Q: What does r²SCAN give for Al2In in C2/m?
A: The density of states within about 0.2 eV of the Fermi level is 0.402 states/eV per atom, the shear modulus (Hill average) is 12.53 GPa, the Young's modulus (Hill average) is 35.03 GPa, the Drude plasma energy (mean over directions) is 11.70 eV, the resistivity times mean free path, ρλ (mean over directions) is 5.878 10⁻¹⁶ Ω m² and the Poisson's ratio (Hill average) is 0.398.

Task: estimate the GAM result for TiTa4Mo in C2/m (-0.75% uniaxial strain along [100]).
Answer: density of states within about 0.2 eV of the Fermi level 1.249 states/eV per atom

Task: estimate the HSE06 result for Pb3SnS2Te2 in P3m1 (pressure: 6 GPa).
Answer: density of states within about 0.2 eV of the Fermi level 0.299 states/eV per atom

Task: estimate the N12-SX result for Au3Cd in Pm-3m.
Answer: density of states within about 0.2 eV of the Fermi level 0.256 states/eV per atom

Q: What does HSE12s give for BaAgZnIn in R3m?
A: The density of states within about 0.2 eV of the Fermi level is 0.689 states/eV per atom and the mean Fermi velocity is 4.170 10⁵ m/s.

Task: estimate the rMS-RPBEl result for LaZn2GaAl in Imm2.
Answer: density of states within about 0.2 eV of the Fermi level 0.285 states/eV per atom

Q: What does r2SCAN+rVV10 give for CoNiAgIr in Pmm2 (keeping the CoNiAgCu lattice)?
A: The density of states within about 0.2 eV of the Fermi level is 0.944 states/eV per atom, the mean Fermi velocity is 3.248 10⁵ m/s, the spin polarisation near the Fermi level is -49.93 % and the largest spin moment on one atom is 2.062 μB.

Task: estimate the PBEsol result for La2PdCuGe2 in P-6m2.
Answer: density of states within about 0.2 eV of the Fermi level 0.653 states/eV per atom

Q: What does r²SCAN give for IrPtCu in P4/nmm?
A: The density of states within about 0.2 eV of the Fermi level is 0.604 states/eV per atom.

Task: estimate the HSE06 result for In2Te in R-3m (pressure: 8 GPa).
Answer: density of states within about 0.2 eV of the Fermi level 0.322 states/eV per atom

Q: What does LDA give for Co4Al3Sn in P4/mmm?
A: The density of states within about 0.2 eV of the Fermi level is 0.524 states/eV per atom.

Task: estimate the SG4 result for YScAu4 in C2/m.
Answer: density of states within about 0.2 eV of the Fermi level 0.358 states/eV per atom

Task: estimate the r²SCAN result for NiAl4Si in P4/mmm (keeping the PtAl4Si lattice).
Answer: density of states within about 0.2 eV of the Fermi level 0.276 states/eV per atom

Task: estimate the LDA (VWN) result for LaCuAlSi2 in I4mm (keeping the LaPtAlSi2 lattice).
Answer: density of states within about 0.2 eV of the Fermi level 0.269 states/eV per atom

Task: estimate the LDA (VWN) result for Ta3Ni2 in I4/mmm.
Answer: density of states within about 0.2 eV of the Fermi level 0.752 states/eV per atom

Q: What does LDA give for ScZrTi2As2 in I4mm?
A: The density of states within about 0.2 eV of the Fermi level is 0.729 states/eV per atom.